Simulation summary

## restructured bare (0001)-oriented beta-Si3N4 surface after exchanging 5.3 × 10¹⁴ N atoms/cm² for 3 F apiece, reaction N(surface) + 3 HF(g) → 3 F(surface) + NH3(g), 1.50 nm² cell
rev-vdW-DF2//r2SCAN+rVV10 results
remark: not checked against measurements; a rebuilt layer, which a real surface needn't reach; its edge-sharing tetrahedra may be unusually reactive
average reaction energy from zero to this coverage: -5.23 eV
avg. reaction energy, initial coverage 4.0 nm⁻², final coverage as stated: -2.74 eV

## H interstitial in an amorphous In-Ga mixed oxide (In:Ga = 1:1 by moles of metal), 180-atom sample no. 8
DD-PBE0 results
remark: a learned potential made the glass; the activation energy is too high, to judge by measurements
migration energy for long-range transport measured from the global-minimum site, charge state +1: 1.64 eV

## oxygen vacancy (V_O) close to the interface between amorphous HfO2 and amorphous InGaZnO4, 0.9 Å into the amorphous InGaZnO4 from interface 2, at a site bonded to 2 Ga + 1 Hf
HSE06 results
remark: one site in one model; shallow levels aren't counted; a nearby site is lower; a lower state of another sort isn't counted; a lower structure may be missing
lowest-formation-energy charge state across the whole amorphous InGaZnO4 band gap: 2 e

## intermediate in the gas-phase addition of BH3 to WO2Cl2 to form WH(O)(BH2O)Cl2, singlet, with both the old and the new bonds
PBE0-D3(BJ)//ωB97X-D3(BJ) results
remark: not checked against measurements
ΔH_298 with respect to the isolated reactants: -106.9 kJ/mol

## the reaction SiClI* → SiI* + Cl* on Si-terminated Mo3Si(110)
rev-vdW-DF2 results
remark: this method missed its lab check
forward activation barrier from the adsorbed reactant: 0.53 eV

## polar orthorhombic (Pca21) HfO2 with Ca on 3.12% of the cation sites and compensating vacancies on 1.56% of the O sites, (111) film at -1% biaxial strain, one quasi-random Hf31CaO63 cell, uniform polarization reversal through the tetragonal structure
LDA results
remark: the same calculation in r2SCAN+rVV10 missed its lab check; real films switch at far lower fields
intrinsic coercive field for forward switching, from the steepest slope of the energy path: 14.3 MV/cm
intrinsic coercive field from the maximum slope of the switching path, backward: 12.4 MV/cm

## Ce:Hf0.5Zr0.5O2 in the antipolar Pbca phase, 6.25 cation% Ce, clamped to the polar phase's (001) plane at +2% biaxial strain, in its own lowest orientation, one quasi-random Hf15Zr15Ce2O64 cell
r2SCAN+rVV10 results
effective coordination number of Ce: 6.8
average length of bonds to Ce: 2.277 angstrom
effective coordination number of Hf: 6.8
average length of bonds to Hf: 2.152 angstrom
effective coordination number of Zr: 6.8
average length of bonds to Zr: 2.165 angstrom

## polar orthorhombic Pca21 phase of HfO2 in which aluminum replaces 6.25% of the cations, filling consecutive cation planes normal to c one at a time, and 1.56% of the oxygen atoms are removed for charge balance, stress-free, Hf30Al2O63 cell, uniform polarization reversal with oxygen crossing the cation planes, through Pbcm
HSE06 on r2SCAN+rVV10 geometries results
calculated energy band gap (at the transition state): 5.54 eV

## decomposition of surface-bound CH3C(O)CCCH2 to CH3CCCCH2* and O* on Ru/Si-terminated CsCl-type RuSi (110)
RPBE//rev-vdW-DF2 results
remark: not checked against measurements
reaction energy at infinite separation of the adsorbed species: 0.72 eV

## amorphous In-Ga-Zn-O (In:Ga:Zn = 1:1:4), O atom (bonded to 1 In and 3 Zn; 3.66 Å from the defect) at an O vacancy (charge 0; the missing O was bonded to 4 Zn; nearest metals Zn at 1.7 Å, Zn at 1.8 Å, Zn at 2.0 Å, Zn at 2.1 Å and Zn at 2.8 Å)
r2SCAN results
remark: not checked against measurements; a learned potential made the glass; with the core hole its sign may differ
initial-state oxygen 1s core-electron binding energy minus its mean value in the film without defects: 0.17 eV
initial-state contribution to the O 1s binding energy shift, referenced to the same atom with no defect present: -0.01 eV

## amorphous In-Ga-Zn-O (In:Ga:Zn = 4:2:3), In atom (bonded to 4 O; to 5 O without the defect; 2.57 Å from the defect) at an O vacancy holding two H (charge +2; as one H on metal and a hydroxyl; the missing O was bonded to 4 In; nearest metals In at 2.1 Å, In at 2.3 Å, In at 2.6 Å, In at 2.6 Å and In at 3.3 Å)
HSE06 on r2SCAN geometries results
remark: such values missed their lab check, which had only other elements; a learned potential made the glass
¹¹⁵In quadrupolar coupling constant C_Q: 184 MHz

## scandium-doped wurtzite GaN (66.7% of cation sites), stress-free, one quasi-random Sc32Ga16N48 cell
r2SCAN results
remark: not checked against measurements
k_t²: 36.7 %